Calculated properties

[BLYP] ordered NbAs0.25P0.75 in C2, No. 5, +1.6% biaxial strain parallel to (001): D(E) averaged from about 0.2 eV below to about 0.2 eV above EF = 0.219 states/eV per atom, E_strain = 9.229 meV per atom, average in-plane stress (tensile positive) = 5.079 GPa
[PBEsol] MnP-type iron monoarsenide, -0.75% biaxial strain parallel to (100) (remark: doubtful): D(E) averaged from about 0.2 eV below to about 0.2 eV above EF = 0.318 states/eV per atom
[PBE] germanium: D(E) averaged from about 0.2 eV below to about 0.2 eV above EF = 0.026 states/eV per atom
[LAK] ScPb2PS6 in Fm-3m, No. 225: D(E) averaged from about 0.2 eV below to about 0.2 eV above EF = 0.341 states/eV per atom
[PBEsol] Sr2TiNbO6 in P4/mmm: D(E) averaged from about 0.2 eV below to about 0.2 eV above EF = 0.190 states/eV per atom
[PBEsol] Be5Sc in P6/mmm, No. 191, -1.5% biaxial strain parallel to (0001): D(E) averaged from about 0.2 eV below to about 0.2 eV above EF = 0.286 states/eV per atom
[rev-vdW-DF2] Pt3SSe5 in P3m1, No. 156: D(E) averaged from about 0.2 eV below to about 0.2 eV above EF = 0.214 states/eV per atom
[r2SCAN] VCrN2 in P4/mmm, No. 123: D(E) averaged from about 0.2 eV below to about 0.2 eV above EF = 0.863 states/eV per atom, average electron speed at the Fermi level = 2.660 10⁵ m/s, spin polarisation of the electronic states near the Fermi level = 56.30 %, maximum site-projected spin moment = 2.645 μB
[PBE+rVV10L] ScTiO3 in Pm-3m, at 4 GPa: D(E) averaged from about 0.2 eV below to about 0.2 eV above EF = 0.537 states/eV per atom
[PBEsol] Pb2BiVO6 in P4/mmm, No. 123, at 6 gigapascals (remark: not the ground state): D(E) averaged from about 0.2 eV below to about 0.2 eV above EF = 0.276 states/eV per atom, spin polarisation of the electronic states near the Fermi level = 79.95 %, maximum site-projected spin moment = 0.989 μB
[PBEsol] Cr3Mn3Zn2C2 in P-4m2, No. 115 (remark: doubtful): D(E) averaged from about 0.2 eV below to about 0.2 eV above EF = 1.025 states/eV per atom, spin polarisation of the electronic states near the Fermi level = -7.40 %, maximum site-projected spin moment = 1.953 μB, energy difference ΔE with respect to the P4mm ordered configuration = 2.448 meV per atom
[LDA] RbCuAlN2 in P-4m2, No. 115: D(E) averaged from about 0.2 eV below to about 0.2 eV above EF = 0.682 states/eV per atom, spin polarisation of the electronic states near the Fermi level = 7.47 %, maximum site-projected spin moment = 0.081 μB
[SCAN] RuCoNiGe6 in P3m1: D(E) averaged from about 0.2 eV below to about 0.2 eV above EF = 0.425 states/eV per atom
[PBE+D3(BJ)] AlBP2 in P-3m1, at 6 GPa: D(E) averaged from about 0.2 eV below to about 0.2 eV above EF = 0.282 states/eV per atom
[r²SCAN+rVV10] Pt3NiAl4 in R3 (remark: doubtful): D(E) averaged from about 0.2 eV below to about 0.2 eV above EF = 0.177 states/eV per atom
[PBEsol+SOC] delta-tungsten monocarbide, same cell size and shape as WN: D(E) averaged from about 0.2 eV below to about 0.2 eV above EF = 0.131 states/eV per atom